First-principles data

r²SCAN run on Au4Al in I4/m finished: mean density of states in a window of roughly ±0.4 eV centred on E_F = 0.270 states/eV per atom
GGA-PBEsol run on orthorhombic yttrium cobalt ruthenium phosphide Y₂Co₃RuP₄ in C222, #21 finished: mean density of states in a window of roughly ±0.4 eV centred on E_F = 0.561 states/eV per atom, spin polarisation of the electronic states near the Fermi level = -3.31 %, G_Hill = 107.4 GPa, Young's modulus (Voigt–Reuss–Hill average) = 266.3 GPa, frequency of the highest optical mode at Γ in the computed cell = 434.9 cm⁻¹, maximum spin magnetic moment on a single atom = 0.574 Bohr magnetons
HSE run on cubic Mg-Mn-Sn compound MgMn₄Sn in F4̄3m, #216 finished: mean density of states in a window of roughly ±0.4 eV centred on E_F = 0.807 states/eV per atom
DFT-LDA run on orthorhombic Au-Cu-Sn compound AuCuSn in Imm2, #44 (remark: doubtful: it relaxed to a cell whose proportions differ from the given one's by over 8%) finished: mean density of states in a window of roughly ±0.4 eV centred on E_F = 0.274 states/eV per atom
HSE run on orthorhombic Y-Zn-Al-Ga compound Y₆Zn₃Al₂Ga in Immm, #71 finished: mean density of states in a window of roughly ±0.4 eV centred on E_F = 0.465 states/eV per atom, ΔH_mix relative to Y₂ZnAl (Fm3̄m) and Y₂ZnGa (Fm3̄m) = -1.243 meV atom⁻¹
LAK run on orthorhombic Bi₄Te₃O₄ in Amm2, #38 finished: mean density of states in a window of roughly ±0.4 eV centred on E_F = 0.131 states/eV per atom
r2SCAN+D3(BJ) run on monoclinic V₄C₂As₃P in Pm, #6 finished: mean density of states in a window of roughly ±0.4 eV centred on E_F = 0.566 states/eV per atom, G_Hill = 21.92 GPa, Young's modulus (Voigt–Reuss–Hill average) = 59.71 GPa, frequency of the highest optical mode at Γ in the computed cell = 692.8 cm⁻¹, Poisson's ratio from the Hill-averaged bulk and shear moduli = 0.362
HSEsol run on Ta2VRu3Co3Pt3 in P-1 finished: mean density of states in a window of roughly ±0.4 eV centred on E_F = 0.330 states/eV per atom, ΔH_mix relative to VRuCoPt (Pmmm) and TaRuCoPt (Pmmm) = 13.87 meV atom⁻¹